compound, case, theory, remark, U_eff = E(q+1) + E(q−1) − 2E(q) at q = 0 [eV], U_eff = E(q+1) + E(q−1) − 2E(q) at q = -1 [eV]
oxygen interstitial (O_i) in the vicinity of the SiO2–4H-SiC(1-100) interface, "on the amorphous SiO2 side of interface 2 at 0.1 Å, 1 C + 2 Si neighbours in the +2 state and 2 Si in the -2 state", TASK, one site in one model; its rebonding leaves an atom further out short of a bond; its depth differs with its charge; the same calculation in HSE06 missed its lab check, 1.78, -1.42